Calculated properties

compound	space group	case	method	remark	smallest-magnitude principal value of the ¹⁷O hyperfine tensor [MHz]	¹⁷O principal hyperfine coupling constant (middle by magnitude) [MHz]	largest-magnitude principal value of the ¹⁷O hyperfine tensor [MHz]	A_iso^core(¹⁷O) [MHz]
monoclinic HfO2	-	C–Sn complex (C_O–Sn_Hf), charge -1, spin 1/2, on the O site with 4 Hf at a mean 2.20 Å, about C1 symmetry, nucleus: O with 4 Hf at 2.14 to 2.23 Å, 2.73 Å from the atom with the most spin	hybrid DFT (HSE06)	this charge is never the stable one	-3.24	-3.35	-14.7	2.79
monoclinic ZrO2	P21/c	Tc-for-Zr substitution, charge +1, spin 1, about C1 symmetry, nucleus: O with 1 Tc at 2.00 Å and 2 Zr at 2.10 to 2.11 Å, 2.0 Å from the atom with the most spin	hybrid DFT (HSE06)	-	-1.70	2.55	-8.23	1.37
HfZrO4	Pc	N–N complex (N_O–N_O), polar orthorhombic phase, Hf and Zr in alternate (001) planes, charge +1, spin 1/2, on the O site with 1 Hf and 2 Zr at a mean 2.11 Å and the O site with 1 Hf and 2 Zr at a mean 2.11 Å, about C1 symmetry, nucleus: O with 2 Hf at 2.13 to 2.25 Å and 2 Zr at 2.13 to 2.26 Å, 3.13 Å from the atom with the most spin	hybrid DFT (HSE06)	-	-2.08	-2.78	-7.27	0.78